DFT results

[GGA-PBE] NbTiS4, sheet, on the lattice of NbWS4: lowest optical phonon at the zone centre (negative if imaginary) = 90.73 cm⁻¹